Computed values

formula	case	functional	remark	result
appearance of Cl⁺ from gaseous AlCl2(OH2) under electron impact (co-products: AlCl(OH2) + 2 e⁻)	-	ωB97M-V//ωB97X-D3(BJ)	not checked against measurements	thermochemical threshold energy at 0 K 16.31 eV
gallium nitride (GaN)	V_N, charge +2, spin 1/2, about C3v symmetry, nucleus: Ga with 4 N at 1.94 to 1.95 Å, 3.25 Å from the atom with the most spin	HSE06	this charge is never the stable one	quadrupole coupling eQVzz/h of ⁶⁹Ga -4.86 MHz; field-gradient asymmetry η 0.00; net spin on the atom (in its Voronoi cell) 0.003 electrons; net s spin on the atom (in its PAW sphere) 0.001 electrons; net p spin on the atom (in its PAW sphere) -0.001 electrons